one F atom on free-standing pristine graphene by RPBE-D3(0) on r2SCAN+rVV10 geometries (remark: r2SCAN+rVV10 missed the one such barrier measured; bonds of the sheet break open; partly strain, at r2SCAN+rVV10's lattice constant) -> energy of the penetration transition state with respect to the isolated atom 7.59 eV, relative energy at the transition state for passing through the sheet (reference ½ F2) 8.57 eV
TiSi2 (Cmcm), Mo diffusion via vacancies, substituting for Ti, with an Ti vacancy partner, cell setting a < c < b by DFT-r2SCAN -> Q_Bader(Mo), lowest-energy state 0.33 e, magnetic moment of the molybdenum atom in the minimum-energy configuration 0 μ_B, defect relaxation volume in the ground state -7.3 Å3, closest Mo-Si contact in the lowest-energy structure 2.57 Å
B–O bond cleavage in B(OH)2-OSi(OH)3 (a borosilicate glass cluster model) by HF2⁻ in aqueous solution, associative attack at 1 molar etchant, with 2 more water molecules included explicitly by LC-ωPBE-D3(BJ)/SMD//B3LYP-D4 (remark: this method missed its lab check; the change with temperature is unreliable) -> log10 k (Eyring, per bond, k in s⁻¹, 80 °C, 1 M etchant) 3.8
reaction NbI5* → NbI4* + I* on Si-terminated NbSi2(10-12) precovered with 5.2 I per nm², periodic surface cell of 1.53 square nanometres by harmonic transition-state theory on RPBE//rev-vdW-DF2 (remark: any barrier to entering the layer is left out; only an estimate, as no saddle converged; may be too fast, as any rise to the separated fragments isn't counted) -> log₁₀ of the reaction probability per gas-surface collision at 300 °C, without blocking by the layer -6.1
bond-cleaving attack of water, assisted by NH3, on the Si–O bond of the SiON cluster model Si(NH2)2(OH)-OSiH3 in the aqueous phase, associative attack at 1 molar etchant, with 3 more water molecules included explicitly by ωB97M-V/SMD//B3LYP-D4 (remark: this method missed its lab check) -> electronic energy of the post-reaction complex with respect to the separated reactants -37.8 kJ/mol
missing silicon atom on the C11b WSi2(103) surface terminated by a mixed silicon–tungsten layer, unreconstructed by RPBE + transition-state theory with r2SCAN vibrations (remark: the same calculation in r2SCAN missed its lab check on pure metals' adatoms; this ideal face wouldn't be stable in equilibrium; may not be converged with the cell's size) -> log10 of the surface mass-transport diffusivity δD (cm³/s) at 100 °C along [010], stoichiometric crystal -37.9, log10 of the surface mass-transport diffusivity δD (cm³/s) at 300 °C along [010], stoichiometric crystal -28.4, log10 of the surface mass-transport diffusivity δD (cm³/s) at 400 °C along [010], stoichiometric crystal -25.7
Ti(CH3CH(CH3)O)4(g) + HCl(g) → Ti(CH3CH(CH3)O)3Cl(g) + CH3CH(CH3)OH(g) by transition-state theory with Eckart tunneling on PBE0-D3(BJ)//ωB97X-D3(BJ) (remark: the same calculation in ωB97M-V missed its lab check on rates; overstated, as the saddle lies below the reactants) -> decadic logarithm of the reaction rate constant in cm³ per molecule per second at 100 °C in the high-pressure limit -9.6, decadic logarithm of the reaction rate constant in cm³ per molecule per second at 200 °C in the high-pressure limit -10.1, decadic logarithm of the reaction rate constant in cm³ per molecule per second at 300 °C in the high-pressure limit -10.7, decadic logarithm of the reaction rate constant in cm³ per molecule per second at 400 °C in the high-pressure limit -11.1
4H-SiC, (Be_Si–Sc_Si) defect complex, energetically preferred configuration in each charge state by DD-r2SCAN (remark: not checked against measurements) -> lowest principal elastic dipole moment at charge -1 and E_F = E_v (positive sign: defect expands the lattice) -13.5 eV, P_2 (principal elastic dipole components ordered P_1 ≤ P_2 ≤ P_3, positive = expansive), q = -1, E_F = E_VBM 11.7 eV, P_1 in the -1 charge state for E_F = E_v (elastic dipole principal values ordered P_1 ≥ P_2 ≥ P_3, positive for dilatation of the crystal) 19.9 eV
ZrSiO4 (I41/amd), (V_Si–H_i) defect complex, defect charge of -3 by DFT-r2SCAN -> net Bader charge of one zirconium atom located 3.2 Å from the centre of the defect 2.73 e, net Bader charge of one oxygen atom located 3.2 Å from the centre of the defect -1.49 e, average Bader charge of 4 O atoms 3.3 Å from the defect center -1.49 e, net Bader charge of one silicon atom located 3.4 Å from the centre of the defect 3.18 e, net Bader charge of one oxygen atom located 3.4 Å from the centre of the defect -1.49 e, average Bader charge of 2 Zr atoms 3.6 Å from the defect center 2.67 e
F/Pd(111) with 11.4 F atoms nm⁻² adsorbed on the originally clean surface, in-plane supercell area: 0.79 nm2 by r2SCAN+rVV10 (remark: a rebuilt layer, which a real surface needn't reach; from a provisional projection; its electronic state is in doubt; r2SCAN+rVV10's magnetism here may be an artefact) -> average F–Pd ICOHP of added F bonded to 2 Pd -2.12 eV, ICOBI-derived mean bond order of F–Pd bonds formed by added F having 2 Pd in the first coordination shell 0.28
S_As near the Al2O3/As-terminated In0.5Ga0.5As(001) interface, in the In0.5Ga0.5As, 4.0 Å away from interface 1 with Al2O3, top (001) face, arsenic termination by HISS (remark: one site in one model; shallow levels aren't counted) -> equilibrium defect charge state across the full band gap of In0.5Ga0.5As 1 e
HfO2 (Pca21), Ti on Hf's site next to interstitial O, charge -1, spin 1/2, about C1 symmetry, nucleus: Ti with 7 O at 1.86 to 2.44 Å, part of the defect, 2.96 Å from the atom with the most spin by DFT-HSE06 (remark: transition-metal guests' couplings missed their lab check; this charge is never the stable one; the electron may be partly the host's own) -> principal titanium-47 hyperfine parameter closest to zero 1.76 MHz, principal value of A(⁴⁷Ti) with the second-largest magnitude 1.92 MHz, ⁴⁷Ti principal hyperfine coupling constant (largest in magnitude) 2.36 MHz, core correction A_1c to the isotropic ⁴⁷Ti HFCC -0.89 MHz
diffusion of the pair of substitutional Si and a vacancy on Al sites along the coincidence interface of Al3Sc(111) with O-terminated α-quartz SiO2(0001), commensurate 3:4 interface supercell, rotated 30°, SiO2 strained 1.7%/1.7% by RPBE (remark: the same calculation in r2SCAN missed its lab check; an idealized interface; a lower structure may exist) -> ΔE_m ([10-1]) 2.13 eV, ΔE_m ([-12-1]) 2.13 eV, migration barrier along the easiest direction, referenced to bulk 1.14 eV, migration barrier in the easiest direction minus the bulk's, plus the segregation energy -0.99 eV
Ru2Al3 (I4/mmm), suspended 0.63 nm diameter [100]-oriented nanowire, wire stoichiometry Al4Ru3, 7 atoms in the 1D unit cell by DFT-r2SCAN (remark: this method missed its lab check on elements' work functions; magnetic here, unlike the bulk, perhaps spuriously) -> WF 3.88 eV
substrate-free (100) film of beta-Ga2O3 (C2/m) made up of 6 cationic layers, indexed on a 12.2 × 3.0 × 5.8 Å cell, 2×1 cell, bare, doped with 1 Sn for Ga and 1 N for O per 35 Å² cell, dopants in the outermost cation layer by r2SCAN+rVV10 (remark: not checked against measurements) -> minimum Sn–N distance 2.01 Å, mean change in the vectors of bonds distant from the dopant sites 0.00 Å
clean (110)-oriented In0.5Ga0.5As surface, surface As atom (bonded to 2 Ga and In, and to Hf of the adsorbate; 0.5 Å below the adsorbate-free surface's top heavy atom) beside intact adsorbed HfCl4, surface coverage 0.69 nm⁻² by r2SCAN+rVV10 (remark: the alloy is an ordered stand-in) -> shortest As–Ga bond length 2.47 Å, maximum bond distance r_max(As–Ga) 2.51 Å, As–In bond length 2.64 Å, As(surface)-Hf(adsorbate) bond distance 2.67 Å